Compound	Case	Method	Remark	O 1s XPS peak position on a binding-energy scale zeroed at the adsorbate-free surface's vacuum level and calibrated with one measured line [eV]	O 1s relative binding energy (substrate line set to zero) [eV]	Initial-state contribution to the O 1s core-level shift relative to the substrate peak [eV]	O 1s XPS shift due to final-state effects, measured from the substrate's own peak [eV]
α-cristobalite SiO2(101) with 4.9 Si-H per nm²	O atom (in OH; bonded to H, and to Si of the surface) of reacted atomic O (turned into OH (with H from the slab, on Si)), coverage 0.61 per nm²	r2SCAN ΔSCF on r2SCAN+rVV10 geometries	its lab check passed, but had no case like this; other products may be lower	538.56	0.84	0.13	0.71
hydroxylated (-111) surface of monoclinic HfO2 with 2.3 terminal and 2.3 bridging OH groups per nm²	O atom (bonded to C and Si; accepting an H bond from O) of intact adsorbed (3-aminopropyl)triethoxysilane, coverage 0.76 per nm²	r2SCAN ΔSCF on r2SCAN+rVV10 geometries	its lab check passed, but had no case like this; partly dissociated, with a bond stretched by over 18%; a bond of the surface opens	536.89	1.69	0.49	1.20